Simulation summary

Q: What does B2GP-PLYP-D3(BJ)//ωB97X-D3(BJ) give for the gas-phase dissociative electron attachment e⁻ + SiF(NMe2) → SiF + NMe2⁻ (remark: not checked against measurements)?
A: The thermodynamic threshold (T = 0 K) is 3.71 eV.

Q: What does HSE06 on r2SCAN geometries give for an O atom (bonded to 2 Ga and 1 Zn; 3.91 Å from the defect) at interstitial H (charge -1; as H on metal; nearest metals Ga at 1.6 Å, Ga at 2.1 Å, Zn at 2.9 Å, Ga at 3.2 Å and Ga at 3.2 Å) in amorphous mixed oxide of indium, gallium and zinc in the atomic proportions 2:1:2 (remark: such values missed their lab check; a learned potential made the glass; usually not the lowest form at this charge; the sign means little, as η is near 1)?
A: The ¹⁷O quadrupolar coupling constant C_Q is -2.54 MHz.

Task: estimate the PBEsol (partly with r2SCAN force constants) + T-matrix and Boltzmann transport result for Ga on the Zn site in wurtzite zinc oxide (No. 186) (charge +1, defect conc. 1E20 cm-3, w/o free-carrier scattering) (remark: the same calculation in r2SCAN missed its lab check on dopants that give free carriers; the defect's scattering is probably a little low).
Answer: defect contribution to the mean phonon scattering rate at 1.5 THz 0.52 ns⁻¹, defect contribution to the mean phonon scattering rate at 2 THz 1.6 ns⁻¹, defect contribution to the mean phonon scattering rate at 3 THz 11 ns⁻¹ and defect contribution to the mean phonon scattering rate at 4 THz 15 ns⁻¹

Q: What does r2SCAN give for an O vacancy (charge +2) in amorphous mixed oxide of indium, gallium and zinc in the atomic proportions 3:1:2 (remark: not checked against measurements; a learned potential made the glass; without the cell's charged background, about 0.2 eV higher per unit of positive charge; with the core hole its sign may differ; some sites include a lasting rearrangement of the glass)?
A: The initial-state ΔEB(O 1s) (mean for the defect's O neighbors within 4 Å, referenced to the same atoms in the defect-free cell, averaged over 21 sites) is 0.16 eV, the initial-state chemical shift of the O 1s binding energy (average for neighbouring O atoms up to 4 Å from the defect, relative to their own defect-free values, lower end of the range over 21 sites) is -0.05 eV and the O 1s core-level shift ΔEB in the initial-state approximation, averaged over all O within 4 Å of the defect and referenced to those atoms without the defect (highest value among 21 sites) is 0.39 eV.

Q: What does HSE06-D3(BJ) on r2SCAN+rVV10 geometries give for a parallel bilayer of PtSe2 on HfSe2 midway between AbC AbC and AbC BcA stacking (site letters run upward, cations lowercase and anions uppercase, layers constrained to equal in-plane lattice constants) (remark: not checked against measurements)?
A: The electrostatic potential of the top vacuum region relative to the bottom one is -31.5 mV.

Q: What does ωB97X-D3(BJ) give for the saddle point for the gas-phase CrO2Cl2 + Al(CH3)3 → CrO2(CH3)Cl + Al(CH3)2Cl ligand-exchange reaction (on the singlet surface)?
A: The interatomic distance R(Cr-Cl) of the cleaving bond is 2.14 angstrom, the Mayer bond order of the scissile chromium–chlorine bond is 1.08, the interatomic distance R(Al-C) of the cleaving bond is 2.03 angstrom, the Mayer bond order of the scissile aluminum–carbon bond is 0.75, the r_Cr–C (forming bond) is 2.64 angstrom and the Mayer bond index for the forming Cr-C bond is 0.36.

Q: What does r2SCAN+rVV10//rev-vdW-DF2 give for the reaction W((CH3)3CN)2(CH3NCH2)(N(CH3)2)* → W((CH3)3CN)2(N(CH3)2)* + CH3NCH2* on Si-terminated tetragonal WSi2(112) (remark: this method puts whole depositions too far uphill; the surface itself rearranges)?
A: The ΔEr (each adsorbed species calculated separately) is -0.84 eV.

Task: estimate the RPBE//r2SCAN+rVV10 result for gaseous AlI3 (remark: only r2SCAN+rVV10 has a lab check's verdict).
Answer: E_dim per dimer (negative = bound) -0.63 eV

Q: What does ωB97M-V//ωB97X-D3(BJ) give for gaseous Cu(PH3) (name: (phosphine)copper)?
A: The Cu 4s character of the vertically ionized orbital is 78 %, the P 3s character of the vertically ionized orbital is 7 %, the P 3p character of the vertically ionized orbital is 6 %, the fraction of the vertically ionized orbital outside the occupied free-atom shells is 8 % and the r_rms (ionized orbital, vertical ionization) is 2.0 angstrom.

Task: estimate the PBEsol result for Cu2As (P4/nmm) (remark: not checked against measurements).
Answer: ρ₀λ product along a (constant mean free path approximation) 9.33 ×10⁻¹⁶ Ω m², resistivity–mean free path product for transport along c, constant-λ approximation 12.0 ×10⁻¹⁶ Ω m² and ρλ averaged over directions at constant λ 10.1 ×10⁻¹⁶ Ω m²

Q: What does RPA@PBEsol//r2SCAN+rVV10 give for Hf(NMe2)4 adsorbed on Ru(0001), with a full layer of H in fcc hollows (molecular adsorption, coverage 0.99 nm⁻²) (remark: not checked against measurements; partly dissociated, with a bond stretched by over 18%; a bond of the surface opens)?
A: The electronic adsorption energy ΔE_ads, exothermic negative is -1.36 eV.

Q: What does CCSD(T)//ωB97X-D3(BJ) give for the gas-phase electron-impact dissociative ionization TaHCl4 + e⁻ → H⁺ + TaCl4 + 2e⁻ (remark: not checked against measurements)?
A: The thermodynamic threshold (T = 0 K) is 16.08 eV.

Q: What does HSE06 on r2SCAN geometries give for an O atom (bonded to 2 In and 1 Ga at 1.85 to 2.24 Å) in amorphous In-Ga oxide (In:Ga = 1:5) (defect-free, quenched sample 2) (remark: such values missed their lab check; a learned potential made the glass)?
A: The ¹⁷O quadrupolar coupling constant C_Q is 4.91 MHz.

Task: estimate the HSE06 result for an N vacancy in a stack of monoclinic HfO2(010) between TiN(001) electrodes with 7.5 more O per nm² (4.4 Å inside the electrode from interface 1, at a site bonded to 6 Ti, 9.4×10¹³ per cm²) (remark: one site in one model; only its sign was checked against measurements).
Answer: change in electron barrier height, ΔΦB,n (positive = higher EWF) -0.02 eV

Q: What does HSE06 give for Zn on Si's site next to interstitial F in diamond cubic Si (Fd-3m) (charge 0, spin 1/2, about Cs symmetry)?
A: The integrated spin density summed over all F sites is 0.02 electrons, the integrated spin density summed over all Si sites is 0.85 electrons and the integrated spin density summed over all Zn sites is 0.13 electrons.

Task: estimate the rev-vdW-DF2 on r2SCAN+rVV10 geometries result for the reaction Si-O + H2O → Si-OH + H-O of one molecule with one Si-O bond in vitreous MgSiO3 (at one 1.6 Å bond chosen for a low-energy saddle point, where the Si under attack has 4 O neighbours and the leaving O has 1 Si and 3 Mg, its other bonds lying at 116°, 118° and 139° to this one) (remark: barely checked against measurements; a learned potential made the glass; other bonds change too; probably about 0.2 eV too low, to judge by coupled cluster on molecules; the search is unsure in glasses with a metal; includes the molecule's move from another atom, where it may react more easily; the attacked bond doesn't fully break).
Answer: activation energy Ea from the lowest-energy pre-reaction state at the bond 1.16 eV

Task: estimate the r2SCAN-D4//ωB97X-D3(BJ) result for the gas-phase dissociative electron attachment e⁻ + PhEt → CH2Ph + CH3⁻ (parent molecule: ethylbenzene) (remark: not checked against measurements).
Answer: thermodynamic threshold (T = 0 K) 3.02 eV

Task: estimate the HSE06-D3(BJ)//r2SCAN+rVV10 result for the reaction O-H* + HfCl4 → O-HfCl3* + HCl at a full inhibitor layer of (dimethylamino)trimethylsilane (bound by SiMe3(NMe2) + H* → SiC3H9* + C2H7N; 2.7 per nm²) on amorphous MoO3 with 4.1 OH per nm² (a model of molybdenum's native oxide) (1.46 nm² cell) (remark: not checked against measurements; a surface atom is drawn up, over an unknown barrier; from a constrained structure, not a true saddle; one patch of a glass that a learned potential made; the products lie above the transition state).
Answer: TS energy relative to separated reactants -0.52 eV and inhibitor-induced shift in transition-state energy (inhibited minus uninhibited surface, each at its best site) -0.01 eV

Task: estimate the transition-state theory on optB88-vdW//r2SCAN+rVV10 result for the reaction [C6H5N]H* + HfCp(NMe2)3 → [C6H5N]Hf(C5H5)(NMe2)2* + HNMe2 (HfCp(NMe2)3 = (cyclopentadienyl)tris(dimethylamido)hafnium) at a full inhibitor layer of aniline (bound by aniline + OH* → C6H6N* + H2O; 4.2 per nm²), less one molecule per cell, on a-HfO2 slab with 6.7 surface OH per nm² (surface cell area 1.19 nm², p = 10 Pa) (remark: not checked against measurements; an unconfirmed saddle; one patch of a glass that a learned potential made; the separated products may be too high; with estimated vibrations).
Answer: log₁₀ of the net reaction rate per surface site (s⁻¹) at 150 °C, side reactions ignored -15.1, log₁₀ of the net reaction rate per surface site (s⁻¹) at 250 °C, side reactions ignored -13.6 and log₁₀ of the net reaction rate per surface site (s⁻¹) at 350 °C, side reactions ignored -12.6

Task: estimate the RPBE//r2SCAN+rVV10 result for the reaction NH3(g) + Cl* → NH2* + HCl(g) (exchange with a surface group; the molecule's H atom bonds to the surface group's Cl atom, and the rest of the molecule stays on the surface) at a surface Ga atom on GaN(0001) surface with spectator H adatoms away from the reaction site (75% H coverage of the top-layer atoms, H bonded to a neighbouring Ga, lateral cell area 1.05 nm²) (remark: not checked against measurements).
Answer: energy of adsorption before reaction, with negative values for bound states -1.35 eV and energy change on going from the separated reactants to the separated products 0.79 eV

Q: What does B2GP-PLYP-D3(BJ)//ωB97X-D3(BJ) give for the gas-phase dissociative ionization e⁻ + i-C3F7I → CF3CICF3 + F⁺ + 2 e⁻ (parent molecule: heptafluoro-2-iodopropane) (remark: this method's mean absolute error is over its lab check's limit)?
A: The thermodynamic threshold (T = 0 K) is 21.69 eV.

Q: What does harmonic transition-state theory on optB88-vdW//rev-vdW-DF2 give for Al(N(CH3)2)2Br* → Al(N(CH3)2)2* + Br* on the Al-terminated γ-TiAl(110) surface (remark: the same calculation in rev-vdW-DF2 missed its lab check on barriers)?
A: The log10 of the forward rate coefficient in s⁻¹ at 200 °C is 9.3, the log10 of the forward rate coefficient in s⁻¹ at 300 °C is 9.9, the log10 of the forward rate coefficient in s⁻¹ at 400 °C is 10.3, the log10 of the reverse rate constant in s⁻¹ at 300 °C, per site at unit coverages is 11.3 and the log10 of the fraction of gas-phase collisions with the surface that lead to reaction at 300 °C is 0.0.

Q: What does r2SCAN give for an In atom (neighbours O at 2.14, 2.17, 2.17, 2.22 and 2.52 Å; H at 1.83 Å; nearest metal Zn at 2.99 Å; 1.83 Å from the defect) at an O vacancy holding one H (charge -1; as H on metal; the missing O was bonded to 3 In; nearest metals In at 2.0 Å, In at 2.2 Å, In at 2.3 Å, Ga at 3.2 Å and Zn at 3.6 Å) in low-density a-InGaZnO4 (ρ = 4.75 g/cm³) (remark: such values missed their lab check, which had only other elements; a learned potential made the glass; it may ionize in a larger cell; metals trap two of the electrons, and in HSE06 such forms are almost never as stable as charge +1)?
A: The ¹¹⁵In quadrupolar coupling constant C_Q is 86 MHz and the η (EFG) is 0.47.

Task: estimate the LAK on r2SCAN geometries result for an O atom (bonded to 1 In, 2 Ga and 1 Zn; 3.83 Å from the defect) at an O vacancy holding one H (charge -1; as H on metal; the missing O was bonded to 1 Ga and 3 Zn; nearest metals Ga at 1.6 Å, Zn at 1.6 Å, Ga at 2.0 Å, Ga at 3.2 Å and Ga at 3.3 Å) in amorphous mixed oxide of indium, gallium and zinc in the atomic proportions 1:3:2 (remark: such values missed their lab check; a learned potential made the glass; it may ionize in a larger cell; metals trap two of the electrons, and in HSE06 such forms are almost never as stable as charge +1).
Answer: ¹⁷O quadrupolar coupling constant C_Q 3.52 MHz